Calculated properties

crystal  symmetry  system  functional  remark  result
gas-phase ion-pair formation e⁻ + BMe2Ph → BMePh⁺ + CH3⁻ + e⁻  -  -  CCSD(T)//ωB97X-D3(BJ)  not checked against measurements  thermochemical onset at 0 K 10.15 eV
zincblende InP  No. 216  C at the P position complexed with a P-on-In antisite defect, charge 0, spin 1/2, about Cs symmetry, nucleus: P with 1 C at 1.79 Å and 2 P at 2.37 to 2.38 Å, part of the defect, 2.6 Å from the atom with the most spin  r²SCAN on HSE06 geometries  the isotropic part lacks core polarization  isotropic ³¹P hyperfine coupling constant 2256 MHz; dipolar ³¹P hyperfine coupling T (A∥ = A_iso + 2T) 37.3 MHz
Ge(100)-(2×1) with mixed OH/H termination (one OH and one H on every dimer, all OH on a common side of the row) in which 3.1 OH/nm² have been swapped for F  -  removal of one surface atom as GeF(g), simulation cell with a 1.28 nm² cross-section parallel to the surface  HSE06//r²SCAN+rVV10  not checked against measurements; an upper bound  ΔE_rem (minimum over sites found, any ligands supplied by the surface) 4.78 eV
gas-phase reaction between Si(CH₃)₄ and NH₂ yielding Si(CH₂)(CH₃)₃ and NH₃ by abstraction  -  -  ωB97M-V//ωB97X-D3(BJ)  -  ΔH_rxn at 298 K -22.3 kJ/mol; Δ_rG(100 °C, 1 bar) -33.4 kJ/mol; Δ_rG(200 °C, 1 bar) -36.1 kJ/mol; Δ_rG(300 °C, 1 bar) -38.7 kJ/mol; Δ_rG(400 °C, 1 bar) -41.2 kJ/mol
freestanding Hf₀.₅Zr₀.₅O₂ membrane with (112) faces and 8 cation layers, derived from the tetragonal P42/nmc polymorph  -  3.6 x 3.6 x 5.2 Å reference cell for hkl, interleaved Hf and Zr planes, top and bottom surfaces each with 2 H₂O adsorbed per 37 Å² cell  one-shot HSE06 on r²SCAN+rVV10 orbitals and geometries  the same calculation in r2SCAN+rVV10 missed its lab check; it may have no barrier to the lower form; only metastable  surface energy (mean of both faces, relative to the crystal and free H2O at 0 K) 0.2 J/m²
transition state of the gas-phase reaction Hf(MeCp)2(CH3)2 + Si(NH2)4 → Hf(MeCp)(CH3)2(NH2) + Si(NH2)3(cyclo[C(CH3)CHCHCHCH])  -  singlet path; second reactant: a molecular model of an amino group; surface modeled: silicon nitride  ωB97X-D3(BJ)  another of the model's groups binds in the highest saddle, which may lie too low  imaginary frequency magnitude 163 cm-1; length of the additional Hf-N bond between the two reactants 2.37 Å; Mayer bond order of the additional Hf–N bond between the two reactants 0.50; total Hirshfeld charge of the reactant 1 fragment -0.19 e
clean TiN(100) surface  -  one impact of a neutral 5 eV Cl atom, normal impact, 0.1 Å off the highest Ti site, straight-line path 0.10 Å from an Ti 0.2 Å beneath the top and 0.10 Å from an N 2.2 Å beneath the top, slab temperature 0 K, depth zero at the host's top atom, positive beneath and negative above it  r²SCAN molecular dynamics  the total energy wasn't well conserved; one trajectory, not a mean  kinetic energy of the target slab 76.1 fs into the simulation 3.77 eV; kinetic energy of the target slab 97.8 fs into the simulation 3.45 eV; kinetic energy of the target slab 170.7 fs into the simulation 2.37 eV; kinetic energy of the target slab 223.6 fs into the simulation 2.26 eV; kinetic energy of the target slab 292.1 fs into the simulation 3.39 eV; kinetic energy of the target slab 367.6 fs into the simulation 2.38 eV
4H-SiC(0001) with each surface Si atom singly terminated by hydrogen  -  band of the symmetric Hf-N stretch of N bonded to two C and Hf (mixed with the rock of CH3 bonded to N; symmetric N-C stretch of CH3 bonded to N; one mode per cell) at the reacting site after the step Si-H* + Hf(NMe2)4 → Si-Hf(NMe2)3* + HNMe2, cell covering 1.0 square nanometres  rev-vdW-DF2  the product may have lower forms  ⟨d⟩ of the stretching bonds 2.031 Å
wet-chemical scission of the titanium silicate model compound TiF₃–OSi(OH)₃ at its Ti–O bond by aqueous H₂O₂ along a pathway that conserves the O–O bond  -  3 additional explicit waters, etchant concentration 1 mol/L, via initial coordination of the entering group to the metal  ωB97M-V/SMD//B3LYP-D4  this method missed its lab check; the change with temperature is unreliable; the metal has fewer neighbors than in many solids, so may react far more easily than its film; the metal may hold too few waters; ωB97M-V's barriers on metals are below measured ones; forms with a further bridge, which can be much lower, were left out  largest free energy barrier at 80 °C measured from the reactants or any preceding minimum 34.4 kJ/mol; log10 k (Eyring, per bond, k in s⁻¹, 80 °C, 1 M etchant) 7.8
amorphous indium gallium oxide with an atomic In:Ga ratio of 2:1  -  O atom (bonded to 4 In; 2.36 Å from the defect) at an O vacancy (charge 0; the missing O was bonded to 3 In; nearest metals In at 1.7 Å, In at 2.0 Å, In at 2.2 Å, In at 3.2 Å and In at 3.3 Å)  r2SCAN meta-GGA  such values missed their lab check; a learned potential made the glass  oxygen-17 quadrupolar coupling C_Q -1.65 MHz; asymmetry η_Q of the quadrupole coupling tensor 0.86
(0001) GaN capped with Al₂O₃  -  O vacancy (charge +2; 1.1 Å into the amorphous Al2O3 from the interface at the Ga face (0001) of GaN; nearest its centre are Al at 2.3 Å, Ga at 2.4 Å and O at 2.6 Å) in a stack  PBEsol on HSE06 geometries  atoms' shifts narrowly missed their lab check; one small model of the interface; the glass has partly ordered; includes a wider rearrangement of the stack  defect-induced initial-state O 1s CLS of a single atom at 3.0 Å from the centre of the defect 0.50 eV; defect-induced initial-state N 1s CLS of a single atom at 3.0 Å from the centre of the defect 0.98 eV; defect-induced initial-state N 1s CLS of a single atom at 3.1 Å from the centre of the defect 0.83 eV; defect-induced initial-state O 1s CLS of a single atom at 3.2 Å from the centre of the defect -0.46 eV; defect-induced initial-state Ga 2p CLS of a single atom at 3.4 Å from the centre of the defect 0.50 eV; defect-induced initial-state Al 2p binding-energy shift for one atom 3.5 Å from the defect center (3rd highest value among 3 site types at that distance) -0.37 eV
an adlayer of NH3 on Ir(100)  -  1.19 nm² cell  optB88-vdW//rev-vdW-DF2  -  average chemisorption or physisorption energy per adsorbate at 0.8 per nm², negative if bound -1.37 eV; average chemisorption or physisorption energy per adsorbate at 3.4 per nm², negative if bound -1.14 eV; average chemisorption or physisorption energy per adsorbate at 5.0 per nm², negative if bound -0.93 eV; average chemisorption or physisorption energy per adsorbate at 6.7 per nm², negative if bound -0.75 eV
amorphous InGaZnO4 (cooled at 270 K/ps)  -  hydroxyl's H at interstitial H (charge +1)  LAK on r²SCAN geometries  such values missed their lab check, which had only other elements; a learned potential made the glass; some sites include a lasting rearrangement of the glass  average absolute value of C_Q(²H) across 36 sites 0.247 MHz; ²H quadrupole coupling e²qQ/h (C_Q), smallest magnitude among 36 sites 0.124 MHz; magnitude of the ²H NQCC C_Q, highest of 36 sites 0.307 MHz; SD (1σ) of abs(C_Q) for ²H over 36 sites 0.048 MHz; ²H quadrupole coupling e²qQ/h (C_Q), average magnitude over the 7 sites with the H-bearing O bonded to 2 In and 1 Zn 0.255 MHz
AlN:Zn,Hf (8.33 and 8.33 cat%, respectively), layered hexagonal structure with the layers fixed flat  -  lattice-matched in plane to wurtzite (0001), biaxially strained by -1%, one SQS supercell (Al₄₀Zn₄Hf₄N₄₈)  r²SCAN+rVV10  -  Bader charge of Al (average) 2.52 e; Bader charge of Zn (average) 1.11 e; Bader charge of Hf (average) 2.32 e; Bader charge of N (average) -2.39 e
amorphous In-Ga-Zn oxide (In:Ga:Zn = 4:2:3)  -  O atom (bonded to 3 In; to 3 In and 1 Zn without the defect; 3.51 Å from the defect) at interstitial H (charge +1; as a hydroxyl; nearest metals In at 2.6 Å, In at 2.7 Å, In at 2.8 Å, In at 2.9 Å and Ga at 3.1 Å)  r2SCAN meta-GGA  not checked against measurements; a learned potential made the glass; without the cell's charged background, about 0.2 eV higher per unit of positive charge; with the core hole its sign may differ  O 1s binding energy shift in the initial-state approximation, relative to the O mean in the pristine film 0.16 eV; initial-state contribution to the O 1s binding energy shift, referenced to the same atom with no defect present -0.17 eV
amorphous indium zinc oxide with an atomic In:Zn ratio of 1:2  -  O atom (bonded to 1 In and 3 Zn at 1.94 to 2.20 Å), pristine structure from quench run 6  r²SCAN with semicore states  such values missed their lab check; a learned potential made the glass  oxygen-17 quadrupolar coupling C_Q 1.69 MHz
1T-HfS₂  -  Re at the Hf position  HSE06 hybrid DFT  spin-orbit coupling matters here, and is left out; less sure for a partly filled d or f shell  (−/0) acceptor level above the valence band 1.56 eV; (−/0) acceptor level below the conduction band 0.31 eV
monoclinic ZrO2  P21/c  Cl on O's site, on the O site with 3 Zr neighbours at a mean 2.09 Å, net spin 1 μB at charge +2 and 0 μB at charge +1  HISS  one charge is never the lowest (negative U); the host itself traps this carrier about as well; this method missed its lab check  (+/2+) double donor level above the valence band 0.89 eV; (+/2+) double donor level below the conduction band 5.25 eV
the aqueous reaction H3PO4 + Al(OH)2(NHAlCl2(H2O))(H2O) → P(O)(OH)2(OAlCl2(H2O)) + Al(OH)2(NH2)(H2O)  -  undissociated molecules at 1 mol/L in pure water, no explicit solvent  PBE0-D3(BJ)/SMD//B3LYP-D4  checked against only a few measurements  Gibbs free energy change for the reaction at 25 °C -53.9 kJ/mol
hydroxylated monoclinic HfO₂(001) with a bridging OH coverage of 7.6 per nm²  -  etch step *Hf + *OH + HF(g) + HF(g) → *Hf-F + HF(g) + H2O(g) (HF turning OH into H2O, with a second HF as the proton's relay), simulation cell with a 1.06 nm² cross-section parallel to the surface  r²SCAN+rVV10  -  product-state length of the new Hf-F bond 1.96 Å
a-InGaZnO (In:Ga:Zn = 2:1:3)  -  Zn atom (bonded to 4 O; 2.67 Å from the defect) at an O vacancy holding two H (charge 0; as two H on metals; the missing O was bonded to 3 In and 1 Zn; nearest metals In at 2.0 Å, Zn at 2.3 Å, In at 2.5 Å, In at 2.5 Å and Zn at 2.6 Å)  r2SCAN meta-GGA  such values missed their lab check; a learned potential made the glass; the sign means little, as η is near 1  ⁶⁷Zn quadrupolar coupling constant C_Q 26.3 MHz; asymmetry η_Q of the quadrupole coupling tensor 0.90
HfS₂, P-3m1 phase, with 5.56% of S replaced by Br (1.7 × 10^21 cm^-3)  -  ordered uncharged dopants in a bulk layered crystal, r2SCAN+rVV10-optimized lattice of the undoped material, spin-orbit effects ignored  LAK on r²SCAN+rVV10 geometries  the same calculation in HSE06 missed its lab check  optical effective mass along the c axis (undoped host, rigid bands, same electron concentration) 8.10 m0; m_opt,⊥c (undoped host, RBA, matched electron concentration) 0.517 m0
wurtzite-structure GaN containing 8.33 at.% calcium and 8.33 at.% silicon relative to total cations  -  (0001) epitaxial film, biaxial strain of 0%, alloy modelled by one Ga₄₀Ca₄Si₄N₄₈ SQS, spatially uniform P reversal passing through hexagonal BN-like layers  DFT-LDA  not checked against measurements  ferroelectric switching barrier 536.5 meV per formula unit; energy offset of the reversed-polarization state from the starting state, without dopant migration 0.6 meV per formula unit; P_s = ΔP/2 along the c axis 134.7 μC cm⁻²
O at an interstitial site in amorphous In-Ga-Zn oxide (In:Ga:Zn = 5:1:6 at. ratio)  -  -  r2SCAN meta-GGA  a learned potential made the glass; not checked against measurements; it may sooner change its charge at some sites; a lower hop is often missed  standard deviation over sites of the lowest single-hop barrier (charge -2, the spare oxide ion moves on) 0.30 eV